First-principles data

HfGeZr₂Se₈ (space group P-42m, no. 111) / SevenNet-l3i5 (machine-learned potential) (remark: without LO-TO splitting) / highest-frequency Γ mode without LO–TO splitting 201 cm⁻¹
AuCu3Sn4 (space group C2/m), -0.8% biaxial strain in the (001) plane / GGA-PBEsol / unit-cell parameter a 12.39 Å / b-axis lattice constant 4.159 Å / cell parameter along the c axis 7.245 Å / crystal density 9.332 g/cm³ / average nearest-neighbour interatomic distance 2.580 Å / shortest Cu–X distance (X in the first shell) 2.484 Å
corundum-type Tl₂O₃ / GGA-PBE (remark: doubtful) / single-crystal elastic constant C44 26.66 GPa / polycrystalline Poisson's ratio ν (Hill average) 0.367 / polycrystalline longitudinal elastic wave velocity vl 3.883 km s⁻¹ / aggregate shear-wave velocity VS 1.781 km s⁻¹ / elastic Debye temperature θD 241.9 K
orthorhombic BaTiO₃, (001) plane strained biaxially by +2.4%, remaining dimensions unchanged / GGA-PBEsol / direction-averaged hole mass mh (harmonic mean) 1.237 m0 / total energy per atom referenced to zero strain 15.22 meV per atom / avg. in-plane stress (+ = tension) 7.728 GPa